Within DFT-HSE06, trigonal Ti6O in P-31m (+1% uniaxial strain along [11-20]) is found to have a density of states within about 0.2 eV of the Fermi level of 0.454 states/eV per atom, an energy relative to the unstrained cell of 0.938 meV/atom and a uniaxial stress, positive in tension of 2.011 GPa.

Within DFT-r2SCAN, monoclinic MgAgZn4Al6 in C2/m is found to have a density of 4.785 g/cm³, a mean distance to the nearest neighbour of 2.788 Å, a lattice constant a of 7.993 Å, a lattice constant b of 8.018 Å, a lattice constant c of 6.350 Å and a β of the conventional cell of 108.6 °.

Within DFT-r2SCAN, BaRh2Mg3 in P6/mmm is found to have a formation energy of -0.27 eV/atom.

cubic ZrCu2Ga in Fm-3m was studied in DFT-HSE06, where its volume equals 15.0 Å³/atom.

Within DFT-r2SCAN, MgGa2Se4 in Cmcm is found to have a formation energy of -0.68 eV/atom.

rhombohedral ordered YSe0.5S0.5 in R3m was studied in MACE-MPA-0 (machine-learned potential), where its formation energy equals -1.89 eV/atom.

Within HSE12s, rhombohedral V2MoN3 in R32 is found to have a lowest optical phonon at the zone centre (negative if imaginary) of 324.9 cm⁻¹.

Within MACE-MPA-0+D3(BJ) (machine-learned potential), rhombohedral cesium lead bromide in R-3c (-1.5% biaxial strain in the (0001) plane) is found to have an energy relative to the unstrained cell of 1.799 meV/atom and a mean in-plane stress, positive in tension of -0.463 GPa.

monoclinic Ag2HgGeSSe3 in Cm was studied in DFT-PBEsol, where its shear modulus (Hill average) equals 14.93 GPa, its Young's modulus (Hill average) equals 40.91 GPa, its Poisson's ratio (Hill average) equals 0.370, its longitudinal speed of sound in a polycrystal equals 3.383 km/s, its transverse speed of sound in a polycrystal equals 1.536 km/s and its elastic Debye temperature equals 176.7 K.

trigonal Ga2NP in P3m1 (+2.4% biaxial strain in the (10-10) plane, other dimensions held) was studied in PET-OMat-S (machine-learned potential), where its energy relative to the unstrained cell equals 13.54 meV/atom and its mean in-plane stress, positive in tension equals 5.316 GPa.

cubic NbCo3S4 in P-43m was studied in MACE-MPA-0 (machine-learned potential) (remark: not the ground state), where its lowest optical phonon at the zone centre (negative if imaginary) equals 85.36 cm⁻¹.

hexagonal Si3As4 in P6_3/m was studied in r²SCAN+SOC, where its volume equals 24.8 Å³/atom.